{"compound": "MgAlF6", "space_group": "Fm-3m", "method": "r2SCAN", "E_f [eV atom⁻¹]": -3.3}
{"compound": "Sc4Au5Al", "space_group": "P4/mmm", "method": "r2SCAN", "E_f [eV atom⁻¹]": -0.8}
{"compound": "Ti6RuTe2", "space_group": "P-62m, hexagonal", "method": "r2SCAN", "E_f [eV atom⁻¹]": -0.5}
{"compound": "LaRh6In5", "space_group": "Cmmm, orthorhombic", "method": "r2SCAN", "E_f [eV atom⁻¹]": -0.6}
{"compound": "AgNiPdO4", "space_group": "Imma, orthorhombic", "method": "r2SCAN+U", "E_f [eV atom⁻¹]": -0.7}
{"compound": "Ca2AgPuO6", "space_group": "C2/m, monoclinic", "method": "r2SCAN+U", "E_f [eV atom⁻¹]": -2.4}
{"compound": "Li3Cr2HfS6", "space_group": "C2/m, monoclinic", "method": "r2SCAN", "E_f [eV atom⁻¹]": -1.4}
{"compound": "K2CoCr4O14·2H2O", "space_group": "P-1, triclinic", "method": "r2SCAN+U", "E_f [eV atom⁻¹]": -1.6}
{"compound": "La3N2Br3", "space_group": "Cmcm, orthorhombic", "method": "r2SCAN+rVV10", "E_f [eV atom⁻¹]": -2.0}
{"compound": "CsEr5S8", "space_group": "C2/m", "method": "r2SCAN+rVV10", "E_f [eV atom⁻¹]": -2.4}
{"compound": "Nb5Ru6Au", "space_group": "Immm, orthorhombic", "method": "r2SCAN", "E_f [eV atom⁻¹]": -0.2}
{"compound": "La2Pd4Pt2Si", "space_group": "I4/mmm, tetragonal", "method": "r2SCAN", "E_f [eV atom⁻¹]": -1.0}